MgCd2O3 (space group Cmc21), (100) surface, 5.3 Å film | sX-LDA | calculated smallest direct gap: 2.503 eV
Ag₂HgSiS₃Se (space group Cm, monoclinic), (010) slab, 11.8 Å slab | PBEsol | electron affinity: 4.90 eV
Fr2TeS2 (space group Cmc21) | PBEsol (remark: doubtful) | mean electronic relative permittivity: 6.046 | long-wavelength refractive index (mean over directions): 2.459
Fe₃Ir (space group R-3m, rhombohedral) | vdW-DF-C09 | density of states within about 0.4 eV of the Fermi level: 0.829 states/eV per atom | spin polarisation near the Fermi level: -5.88 % | largest spin moment on one atom: 2.690 μB
Ru4Ni (space group Immm) | LDA | calculated band gap: 0.00 eV
ZrPdIn₂ (space group Cmcm, orthorhombic), (001) slab, 13.9 Å slab | r2SCAN-L (remark: doubtful: it includes the strain energy of another functional's geometry) | surface energy: 1.30 J/m²
Cs2TcF6 (space group P-3m1) | r2SCAN+SOC | density of states within about 0.4 eV of the Fermi level: 0.891 states/eV per atom
MgPb₄Se₅ (space group C2/m, monoclinic) | r2SCAN | calculated widest gap near the Fermi level: 0.591 eV | calculated gap between filled and empty levels: 0.591 eV
Nb₂RuAl₃ (space group P6₃/mmc, hexagonal), (10-10) slab, 13.4 Å slab | r2SCAN | density of states within about 0.2 eV of the Fermi level: 0.629 states/eV per atom
Ta₂Nb₅Rh (space group I4/mmm, tetragonal), neutral rhodium vacancy, 32-atom host supercell | r2SCAN | density of states within about 0.4 eV of the Fermi level: 0.891 states/eV per atom
MnPd₅Bi (space group P4/mmm, tetragonal), neutral manganese on the palladium site (10-fold site), 28-atom host supercell | r2SCAN | density of states within about 0.4 eV of the Fermi level: 0.359 states/eV per atom | spin polarisation near the Fermi level: 2.68 % | net spin moment of the cell: 23.46 μB | largest spin moment on one atom: 4.176 μB
La₂BiTe (space group I4₁/amd, tetragonal), neutral bismuth on the tellurium site, 32-site supercell, all Δμ = 0 relative to the elemental phases | SevenNet-0 (machine-learned potential) | formation energy: 1.14 eV
Mg₃GaAlN₄ (space group Cc, monoclinic), neutral magnesium vacancy (site 1 of 3), 36-atom host supercell | HSE06 (remark: doubtful: a label or description may not fit the structure that was computed) | calculated widest gap near the Fermi level: 2.652 eV | calculated gap between filled and empty levels: 0.000 eV | net spin moment of the cell: 2 μB | largest spin moment on one atom: 0.247 μB
V₂MoRu₃ (space group P4/mmm, tetragonal), neutral molybdenum vacancy, 24-atom host supercell | r2SCAN+SOC | density of states within about 0.4 eV of the Fermi level: 0.986 states/eV per atom
Sr3Al2Hf3O12 (space group R3), neutral Al vacancy (site 2 of 2), 40-atom cell, from the pure elements | HSE06 (remark: doubtful: it includes the strain energy of another functional's geometry) | formation energy: 12.52 eV
Sn₃PtS₄Se₄ (space group Pm, monoclinic), aluminum at the tin position (next to 3 S and 3 Se), on 1 of 6 sublattice sites | BEEF-vdW (remark: doubtful: it relaxed to a cell whose proportions differ from the given one's by over 8%) | substitution energy: -0.45 eV